Relaxed structures from a DFT study of Au on Al's site at the Al core of the 90° Shockley partial in AlSb (F-43m)

They can include metastable forms and reference structures, such as a clean host or a free molecule. Learned potentials proposed many of the starting structures, and made any amorphous part.

The defect in the dipole's cell (Al287AuSb288, charge -2), relaxed in r2SCAN:
576
Lattice="21.3824 -21.4636 0.0156 23.9224 21.4636 -0.0279 0 0 17.4789" pbc="T T T"
Sb 22.274 -18.344 0.014
Al 24.774 -17.447 0.012
Sb 17.076 -14.752 0.021
Sb 24.647 -14.772 0.01
Al 19.602 -13.856 0.021
Sb 11.96 -11.193 0.027
Sb 19.564 -11.172 0.016
Al 22.09 -10.282 0.012
Sb 29.574 -7.657 0.001
Sb 22.119 -7.602 0.013
Al 32.084 -6.832 0.024
Al 9.367 -6.693 0.022
Al 17.081 -6.682 0.001
Al 24.643 -6.704 0.008
Sb 32.112 -4.201 0.022
Sb 39.435 -4.051 0.043
Sb 9.281 -4.018 0.03
Sb 24.765 -4.026 0.008
Al 4.192 -3.124 0.018
Al 19.769 -3.12 -0.001
Al 27.29 -3.109 0
Sb 34.187 -0.658 0.003
Sb 41.573 -0.455 0.013
Sb 3.877 -0.446 0.042
Al 1.301 0.452 0.004
Sb 8.348 3.122 0.013
Sb 23.019 3.122 0
Sb 38.589 3.079 0.025
Sb 15.644 3.283 0.003
Al 25.565 4.025 0
Al 41.104 4.026 0.006
Al 18.131 4.098 0.015
Sb 33.335 6.605 0.02
Sb 25.688 6.704 0.002
Sb 18.21 6.753 0.012
Al 13.226 7.633 -0.01
Al 20.709 7.631 0.005
Al 28.23 7.582 0.006
Al 35.875 7.554 0.01
Sb 13.218 10.28 -0.01
Sb 20.73 10.299 0.006
Sb 28.266 10.266 0.003
Al 15.72 11.156 0.024
Al 23.235 11.195 -0.002
Al 30.8 11.153 0.013
Sb 30.769 13.84 0.002
Sb 23.193 13.87 -0.005
Al 18.16 14.747 0.013
Al 25.705 14.762 -0.007
Sb 25.598 17.44 -0.014
Al 20.523 18.339 0.001
Al 34.571 -3.258 0.09
Al 8.691 0.436 0.117
Al 38.999 0.394 0.126
Al 33.317 3.882 0.055
Sb 15.682 13.812 0.055
Al 15.064 0.701 0.327
Al 12.728 0.686 1.456
Sb 13.332 -3.92 2.043
Al 13.265 -6.617 2.131
Al 26.41 0.463 2.141
Sb 11.948 3.2 2.088
Al 7.077 4.083 2.146
Al 9.478 7.66 2.139
Sb 23.99 21.006 2.149
Sb 18.504 -18.328 2.203
Al 21.013 -17.428 2.201
Sb 20.885 -14.751 2.199
Sb 28.375 -14.72 2.178
Al 15.759 -13.893 2.205
Al 23.397 -13.861 2.194
Sb 15.752 -11.186 2.192
Sb 23.345 -11.185 2.194
Sb 30.83 -11.158 2.178
Al 10.697 -10.25 2.214
Al 18.29 -10.277 2.201
Al 25.854 -10.287 2.19
Al 33.355 -10.341 2.191
Sb 33.342 -7.703 2.191
Sb 18.323 -7.585 2.203
Sb 25.87 -7.613 2.192
Sb 10.71 -7.536 2.203
Al 35.811 -6.753 2.25
Al 20.867 -6.7 2.198
Al 28.38 -6.721 2.185
Sb 5.497 -4.007 2.214
Sb 20.99 -4.018 2.201
Sb 28.471 -4.049 2.184
Al 30.984 -3.173 2.183
Al 8.02 -3.052 2.244
Al 15.964 -3.066 2.168
Al 23.537 -3.115 2.19
Al 38.219 -3.053 2.219
Sb 31.315 -0.504 2.168
Sb 37.58 -0.471 2.203
Sb 16.534 -0.443 2.247
Sb 23.85 -0.445 2.184
Al 19.026 0.447 2.221
Al 42.84 0.466 2.157
Sb 4.62 3.114 2.192
Sb 19.3 3.121 2.195
Sb 26.829 3.125 2.18
Al 37.208 3.874 2.209
Al 21.808 4.03 2.194
Al 29.423 3.98 2.178
Al 14.396 4.166 2.162
Sb 37.146 6.601 2.189
Sb 21.93 6.707 2.189
Sb 29.508 6.674 2.186
Sb 14.46 6.808 2.192
Al 32.072 7.532 2.213
Al 16.97 7.629 2.195
Al 24.445 7.612 2.188
Sb 32.096 10.247 2.195
Sb 16.977 10.284 2.2
Sb 24.485 10.291 2.186
Al 19.472 11.185 2.189
Al 27.007 11.186 2.185
Sb 19.427 13.851 2.186
Sb 26.98 13.869 2.183
Al 21.922 14.754 2.18
Al 29.505 14.774 2.187
Sb 21.808 17.424 2.17
Al 24.298 18.33 2.167
Sb 35.783 -4.096 2.299
Al 5.1 0.456 2.261
Sb 34.578 2.972 2.269
Sb 7.677 -0.382 2.423
Al 33.938 0.333 2.424
Sb 12.797 -0.41 3.956
Al 39.079 0.415 4.188
Sb 32.088 -4.25 4.346
Al 12.169 -3.004 4.271
Sb 41.645 -0.448 4.343
Al 30.073 0.434 4.285
Sb 15.562 3.12 4.322
Al 10.744 4.139 4.287
Sb 10.728 6.793 4.307
Sb 22.264 -18.337 4.393
Al 24.761 -17.433 4.391
Sb 17.088 -14.752 4.383
Sb 24.637 -14.762 4.385
Al 19.613 -13.856 4.384
Al 27.134 -13.863 4.377
Sb 11.962 -11.202 4.391
Sb 19.571 -11.175 4.381
Sb 27.08 -11.197 4.377
Al 22.096 -10.285 4.38
Al 29.579 -10.309 4.365
Al 14.489 -10.246 4.373
Sb 29.57 -7.66 4.37
Sb 22.122 -7.606 4.38
Sb 14.508 -7.537 4.35
Al 32.092 -6.877 4.368
Al 17.067 -6.661 4.391
Al 24.644 -6.705 4.377
Al 9.455 -6.553 4.388
Sb 39.474 -4.056 4.364
Sb 17.162 -3.971 4.402
Sb 24.759 -4.029 4.375
Sb 9.488 -3.818 4.392
Al 4.147 -3.14 4.385
Al 19.75 -3.107 4.391
Al 27.283 -3.128 4.365
Sb 3.774 -0.469 4.378
Sb 27.551 -0.456 4.357
Al 15.286 0.433 4.418
Al 1.256 0.457 4.369
Al 22.674 0.46 4.409
Sb 23.04 3.126 4.378
Sb 30.667 3.071 4.388
Sb 38.611 3.086 4.372
Sb 8.251 3.266 4.363
Al 18.062 4.016 4.371
Al 25.581 4.034 4.366
Al 41.124 4.03 4.357
Sb 33.333 6.596 4.418
Sb 18.175 6.69 4.374
Sb 25.705 6.717 4.369
Al 35.878 7.545 4.373
Al 20.68 7.593 4.372
Al 28.246 7.607 4.363
Al 13.225 7.658 4.372
Sb 13.217 10.302 4.376
Sb 20.712 10.266 4.368
Sb 28.294 10.299 4.366
Al 15.727 11.156 4.381
Al 23.217 11.173 4.37
Al 30.834 11.209 4.368
Sb 15.701 13.808 4.389
Sb 23.177 13.848 4.365
Sb 30.842 13.918 4.362
Al 18.179 14.744 4.369
Al 25.686 14.743 4.364
Sb 25.565 17.417 4.358
Al 20.558 18.342 4.356
Al 34.523 -3.3 4.518
Sb 20.123 -0.444 4.466
Al 33.317 3.872 4.451
Al 8.822 0.673 4.672
Sb 34.075 -0.679 5.004
Al 11.179 0.666 5.743
Sb 31.424 -0.653 6.302
Sb 11.92 3.169 6.445
Sb 30.835 -11.165 6.546
Sb 13.312 -3.9 6.543
Al 30.979 -3.276 6.52
Al 38.247 -3.162 6.549
Sb 38.022 -0.477 6.453
Al 42.853 0.471 6.529
Al 14.411 4.048 6.514
Al 29.389 4.018 6.544
Sb 14.443 6.716 6.536
Al 9.486 7.642 6.502
Sb 19.433 13.823 6.54
Sb 26.968 13.849 6.547
Al 29.492 14.749 6.54
Sb 21.814 17.422 6.542
Al 24.303 18.335 6.547
Sb 18.49 -18.327 6.581
Al 21.006 -17.431 6.585
Sb 20.878 -14.753 6.577
Sb 28.373 -14.716 6.578
Al 15.807 -13.85 6.567
Al 23.393 -13.864 6.576
Sb 15.775 -11.159 6.555
Sb 23.341 -11.186 6.57
Al 10.698 -10.252 6.571
Al 18.311 -10.268 6.567
Al 25.852 -10.29 6.565
Al 33.346 -10.31 6.572
Sb 33.34 -7.664 6.575
Sb 18.342 -7.585 6.564
Sb 25.867 -7.619 6.565
Sb 10.708 -7.538 6.568
Al 35.85 -6.826 6.605
Al 20.883 -6.7 6.567
Al 28.379 -6.739 6.558
Al 13.257 -6.608 6.55
Sb 35.827 -4.181 6.642
Sb 28.455 -4.075 6.554
Sb 5.47 -4.038 6.558
Sb 21.008 -4.023 6.567
Al 7.982 -3.073 6.551
Al 23.552 -3.117 6.566
Al 15.921 -3.038 6.609
Sb 7.38 -0.452 6.626
Sb 23.886 -0.449 6.591
Al 4.898 0.446 6.598
Al 18.823 0.457 6.64
Al 26.417 0.478 6.562
Sb 4.61 3.124 6.564
Sb 19.273 3.114 6.562
Sb 26.814 3.139 6.56
Al 21.796 4.018 6.558
Al 37.311 3.996 6.565
Al 7.076 4.088 6.573
Sb 21.921 6.699 6.558
Sb 29.495 6.703 6.556
Sb 37.205 6.687 6.557
Al 16.945 7.597 6.553
Al 24.441 7.599 6.554
Al 32.054 7.571 6.57
Sb 16.965 10.26 6.56
Sb 24.479 10.279 6.554
Sb 32.089 10.275 6.557
Al 19.467 11.158 6.551
Al 27.004 11.169 6.552
Al 21.922 14.749 6.551
Sb 24.016 21.016 6.557
Sb 34.767 3.063 6.651
Sb 16.221 -0.367 6.774
Al 35.553 0.474 6.89
Sb 11.123 -0.456 8.218
Al 11.796 -3.04 8.624
Al 30.349 0.443 8.599
Al 10.753 4.121 8.632
Al 14.499 -10.267 8.742
Al 29.609 -10.271 8.733
Sb 14.535 -7.571 8.717
Sb 29.624 -7.605 8.741
Sb 32.199 -4.071 8.747
Sb 39.485 -4.115 8.718
Sb 9.281 -4.007 8.748
Al 27.311 -3.109 8.737
Sb 41.683 -0.463 8.725
Sb 27.746 -0.448 8.668
Al 39.165 0.431 8.652
Sb 8.322 3.108 8.715
Sb 30.705 3.104 8.701
Sb 15.642 3.269 8.734
Al 25.564 4.028 8.749
Al 41.125 4.034 8.747
Al 18.13 4.094 8.745
Sb 33.334 6.643 8.75
Sb 25.687 6.707 8.746
Sb 10.717 6.772 8.681
Sb 18.202 6.75 8.743
Al 13.224 7.619 8.714
Al 20.703 7.628 8.742
Al 28.23 7.584 8.749
Al 35.881 7.564 8.737
Sb 13.216 10.268 8.724
Sb 20.724 10.296 8.743
Sb 28.266 10.269 8.743
Al 23.231 11.189 8.739
Al 30.801 11.16 8.746
Sb 30.771 13.847 8.733
Sb 23.189 13.863 8.738
Al 18.188 14.69 8.727
Al 25.7 14.755 8.735
Sb 25.589 17.431 8.732
Al 20.558 18.318 8.73
Sb 22.278 -18.337 8.774
Al 24.778 -17.437 8.775
Sb 24.654 -14.759 8.762
Sb 17.081 -14.747 8.762
Al 19.609 -13.851 8.763
Al 27.145 -13.832 8.763
Sb 11.963 -11.187 8.76
Sb 19.568 -11.168 8.758
Sb 27.102 -11.164 8.753
Al 22.095 -10.277 8.756
Sb 22.126 -7.597 8.757
Al 9.372 -6.686 8.754
Al 17.086 -6.685 8.753
Al 24.652 -6.698 8.751
Al 32.14 -6.742 8.754
Sb 17.206 -4.004 8.756
Sb 24.779 -4.018 8.75
Al 4.18 -3.129 8.759
Al 19.773 -3.12 8.758
Sb 20.105 -0.454 8.79
Al 8.66 0.419 8.767
Al 1.285 0.456 8.802
Al 22.654 0.459 8.766
Sb 23.017 3.125 8.754
Sb 38.604 3.082 8.76
Al 33.323 3.936 8.776
Al 15.726 11.126 8.751
Sb 15.701 13.778 8.777
Al 34.731 -3.284 8.879
Sb 3.835 -0.456 8.854
Al 15.074 0.685 9.029
Sb 35.285 -0.673 9.331
Al 12.674 0.721 10.005
Sb 37.868 -0.655 10.714
Sb 13.299 -3.892 10.779
Sb 11.956 3.209 10.794
Sb 28.396 -14.757 10.929
Sb 20.886 -14.748 10.945
Al 15.76 -13.892 10.945
Al 23.399 -13.856 10.942
Sb 15.752 -11.186 10.937
Sb 23.352 -11.18 10.936
Sb 30.832 -11.171 10.912
Al 10.698 -10.252 10.947
Al 18.292 -10.278 10.944
Al 25.862 -10.277 10.937
Al 33.349 -10.343 10.922
Sb 33.333 -7.699 10.926
Sb 25.886 -7.603 10.932
Sb 10.708 -7.541 10.934
Al 20.873 -6.699 10.942
Al 28.398 -6.707 10.924
Al 13.256 -6.603 10.867
Sb 5.491 -4.013 10.949
Sb 28.501 -4.032 10.921
Al 38.267 -3.294 10.924
Al 31.022 -3.162 10.934
Al 15.934 -3.064 10.918
Al 23.552 -3.111 10.934
Sb 31.333 -0.488 10.859
Sb 23.912 -0.444 10.93
Al 26.496 0.455 10.885
Al 42.818 0.472 10.93
Sb 4.658 3.111 10.942
Sb 19.269 3.121 10.943
Sb 26.842 3.123 10.919
Al 37.191 3.885 10.931
Al 7.138 4.035 10.909
Al 21.788 4.028 10.941
Al 29.434 3.971 10.928
Al 14.399 4.178 10.883
Sb 37.143 6.609 10.921
Sb 21.917 6.707 10.933
Sb 29.512 6.668 10.924
Sb 14.457 6.815 10.923
Al 9.491 7.642 10.873
Al 16.971 7.623 10.931
Al 24.437 7.608 10.931
Al 32.067 7.551 10.949
Sb 16.979 10.276 10.939
Sb 24.479 10.288 10.929
Sb 32.092 10.259 10.93
Al 19.473 11.177 10.932
Al 27.004 11.181 10.928
Sb 19.428 13.843 10.934
Sb 26.976 13.865 10.925
Al 21.922 14.748 10.926
Al 29.504 14.766 10.924
Sb 21.805 17.419 10.923
Al 24.296 18.328 10.918
Sb 23.963 21.002 10.935
Sb 18.506 -18.323 10.952
Al 21.018 -17.423 10.955
Sb 18.328 -7.586 10.951
Al 35.839 -6.872 11.001
Sb 21.003 -4.017 10.951
Al 8.02 -3.08 10.968
Al 5.149 0.455 11.018
Al 18.927 0.452 11.001
Sb 34.542 3.045 11.006
Sb 35.816 -4.236 11.08
Sb 7.772 -0.4 11.137
Sb 16.392 -0.423 11.064
Al 33.823 0.448 11.215
Sb 12.403 -0.388 12.504
Al 12.059 -3.018 12.999
Sb 41.504 -0.456 13.047
Sb 10.742 6.786 13.041
Sb 22.283 -18.336 13.137
Al 24.785 -17.436 13.133
Sb 17.073 -14.763 13.125
Sb 24.648 -14.764 13.125
Al 19.602 -13.864 13.125
Al 27.152 -13.876 13.119
Sb 11.963 -11.195 13.129
Sb 19.568 -11.181 13.122
Sb 27.09 -11.205 13.116
Al 22.094 -10.288 13.119
Al 29.588 -10.31 13.102
Al 14.486 -10.232 13.111
Sb 29.577 -7.656 13.109
Sb 22.129 -7.609 13.118
Sb 14.5 -7.519 13.089
Al 32.095 -6.852 13.11
Al 17.062 -6.653 13.131
Al 24.651 -6.701 13.114
Al 9.44 -6.602 13.127
Sb 32.11 -4.218 13.104
Sb 17.146 -3.964 13.145
Sb 24.779 -4.026 13.111
Sb 9.441 -3.886 13.123
Al 4.159 -3.143 13.131
Al 19.739 -3.104 13.129
Al 27.306 -3.117 13.108
Sb 3.811 -0.47 13.131
Sb 27.645 -0.452 13.105
Al 30.209 0.397 13.107
Al 38.903 0.436 13.051
Al 1.269 0.457 13.13
Al 22.672 0.455 13.133
Sb 15.502 3.149 13.077
Sb 23.033 3.123 13.114
Sb 30.682 3.067 13.136
Sb 38.567 3.104 13.106
Sb 8.384 3.182 13.104
Al 18.026 4.012 13.117
Al 25.581 4.023 13.106
Al 41.109 4.017 13.097
Al 10.848 4.134 13.067
Sb 18.16 6.69 13.121
Sb 25.702 6.706 13.107
Al 20.667 7.594 13.117
Al 28.246 7.592 13.107
Al 35.879 7.554 13.114
Al 13.23 7.663 13.112
Sb 13.215 10.305 13.108
Sb 20.705 10.271 13.119
Sb 28.288 10.284 13.106
Al 15.734 11.125 13.133
Al 23.213 11.175 13.114
Al 30.826 11.193 13.113
Sb 23.175 13.852 13.114
Sb 30.826 13.897 13.103
Al 18.178 14.718 13.128
Al 25.686 14.746 13.108
Sb 25.57 17.422 13.105
Al 20.54 18.339 13.1
Sb 39.467 -4.079 13.16
Al 34.562 -3.287 13.237
Sb 20.101 -0.44 13.201
Al 14.987 0.496 13.17
Al 33.299 3.931 13.205
Sb 33.327 6.637 13.157
Sb 15.709 13.767 13.164
Al 9.086 0.59 13.338
Sb 34.145 -0.674 13.579
Au 11.24 0.572 14.667
Sb 31.491 -0.643 15.214
Sb 11.946 3.173 15.244
Al 9.502 7.63 15.242
Sb 18.472 -18.335 15.317
Al 20.994 -17.44 15.315
Sb 20.87 -14.761 15.313
Sb 28.399 -14.758 15.303
Al 23.386 -13.871 15.309
Al 15.802 -13.846 15.31
Sb 15.772 -11.155 15.29
Sb 23.338 -11.192 15.306
Sb 30.834 -11.179 15.283
Al 10.698 -10.258 15.316
Al 18.308 -10.269 15.304
Al 25.848 -10.292 15.295
Al 33.344 -10.32 15.308
Sb 33.323 -7.679 15.313
Sb 18.342 -7.587 15.297
Sb 25.864 -7.62 15.3
Sb 10.704 -7.546 15.314
Al 20.883 -6.702 15.3
Al 28.375 -6.735 15.296
Al 13.241 -6.581 15.284
Sb 28.458 -4.069 15.298
Sb 5.489 -4.03 15.304
Sb 21.01 -4.027 15.294
Sb 13.263 -3.864 15.276
Al 30.983 -3.26 15.296
Al 38.193 -3.169 15.331
Al 8.015 -3.093 15.302
Al 23.555 -3.12 15.295
Al 15.877 -3.019 15.337
Sb 23.904 -0.455 15.3
Sb 37.929 -0.492 15.318
Sb 7.581 -0.432 15.333
Al 5.035 0.457 15.292
Al 18.744 0.462 15.348
Al 26.438 0.467 15.287
Al 42.737 0.452 15.273
Sb 4.656 3.122 15.293
Sb 19.251 3.113 15.299
Sb 26.822 3.131 15.296
Al 7.145 4.035 15.304
Al 21.781 4.013 15.292
Al 29.4 4.001 15.301
Al 37.284 4.008 15.327
Al 14.391 4.103 15.289
Sb 21.916 6.695 15.296
Sb 29.499 6.689 15.299
Sb 37.2 6.697 15.3
Sb 14.455 6.759 15.287
Al 16.956 7.616 15.308
Al 24.439 7.596 15.291
Al 32.054 7.568 15.329
Sb 16.974 10.274 15.323
Sb 24.481 10.277 15.293
Sb 32.087 10.27 15.305
Al 19.468 11.179 15.305
Al 27.005 11.169 15.291
Sb 19.425 13.847 15.315
Sb 26.975 13.853 15.287
Al 21.916 14.765 15.296
Al 29.5 14.752 15.287
Sb 21.798 17.441 15.294
Al 24.292 18.342 15.288
Sb 23.944 21.017 15.277
Al 35.828 -6.828 15.351
Sb 35.779 -4.189 15.396
Sb 34.748 3.091 15.364
Sb 16.096 -0.336 15.475
Al 35.46 0.491 15.514
Sb 11.137 -0.471 17.189
Sb 14.528 -7.566 17.443
Al 11.79 -3.043 17.42
Sb 27.673 -0.448 17.448
Al 30.273 0.399 17.389
Al 10.784 4.145 17.392
Sb 10.719 6.792 17.443
Al 27.138 -13.851 17.472
Sb 27.082 -11.188 17.479
Al 14.494 -10.264 17.477
Al 29.585 -10.309 17.468
Sb 17.199 -4.001 17.466
Sb 20.112 -0.455 17.458
Al 22.654 0.457 17.459
Sb 30.692 3.069 17.462
